DFT results

* amorphous InGaZnO4, O atom (bonded to 1 In, 1 Ga and 1 Zn; to 2 Ga and 1 Zn without the defect; 3.05 Å from the defect) at an O vacancy holding one H (charge -1; as H on metal; the missing O was bonded to 1 In, 2 Ga and 1 Zn; nearest metals Ga at 1.8 Å, Ga at 2.1 Å, In at 2.3 Å, Zn at 2.4 Å and In at 3.7 Å): HSE06 on r²SCAN geometries (remark: such values missed their lab check; a learned potential made the glass; metals trap two of the electrons, and in HSE06 such forms are almost never as stable as charge +1) ¹⁷O QCC (C_Q) -4.98 MHz
* α-cristobalite SiO₂(101) with 4.9 single Si-OH groups per nm², reaction O-WCl4* + AlHMe2 → O-WHCl3* + AlMe2Cl (ligand swap with a co-reactant; following O-H* + WCl5 → O-WCl4* + HCl; the grafted W is bonded to one O and one OH of the surface), 1.63 nm² surface cell: HSE06-D3(BJ)//r²SCAN+rVV10 with a ωB97M-V cluster correction (remark: not checked against measurements) transition state energy with respect to the isolated reactants -1.57 eV, barrier for the back reaction of the adsorbed products 0.41 eV, max(Ej − Ei) over all states i and later states j of the reaction path, including the desorbed state 1.14 eV